Simulation summary

GLLB-SC predicts that MgCdSnGeO6 in R3 (ε_biax = +3% in the (0001) plane) has a mean electron effective mass of 0.28 electron masses.
PBEsol gives SiO2 in P2_13 (under uniaxial strain of +2.4% in the [110] direction, other dimensions fixed) a mean electron effective mass of 0.56 electron masses. As measured, SiO2 (amorphous) has an electron mass of 0.5 m_e (film, tunnelling effective mass, thermally grown thin oxide, Fowler-Nordheim tunnelling).
WC gives ordered SnS0.5Se1.5 in C2 a mean electron effective mass of 0.20 electron masses.
PBEsol gives GaAl2As3 in I-4m2 (under uniaxial strain of +2% in the [001] direction, other dimensions fixed) a mean electron effective mass of 0.08 electron masses.
TASK predicts that GaBN2 in P-4m2 has a mean electron effective mass of 0.43 electron masses.
PBEsol gives Ba2SnTiO6 in P4mm (strained +4.5% in shear between [001] and [100]) a mean electron effective mass of 0.51 electron masses.
LDA gives ZnSnO2 in P4mm (at a pressure of 1 GPa) a mean electron effective mass of 0.44 electron masses.
PBEsol predicts that LiNbO3-type ZnSnO3 has a mean electron effective mass of 0.18 electron masses.
GLLB-SC gives B6N5P in R32 (remark: doubtful) a mean electron effective mass of 0.95 electron masses.
SCAN predicts that KCu2NbSe4 in Ama2 (at 4 GPa) has a mean electron effective mass of 1.28 electron masses.
PBEsol+D3(BJ) predicts that ordered In0.5Al1.5O3 in R-3 has a mean electron effective mass of 0.37 electron masses.
PBEsol gives NaLiGa2Se4 in C222_1 a mean electron effective mass of 0.24 electron masses.
r²SCAN+D3(BJ) gives antifluorite Li2Te a mean electron effective mass of 0.35 electron masses.
r2SCAN predicts that cubic CaZrO3 has a mean electron effective mass of 0.53 electron masses.
r2SCAN predicts that hexagonal Na3Sb in P63/mmc has a mean electron effective mass of 0.12 electron masses.
PBEsol predicts that In6WO12 in R-3 (ε_biax = +3% in the (0001) plane) has a mean electron effective mass of 0.24 electron masses.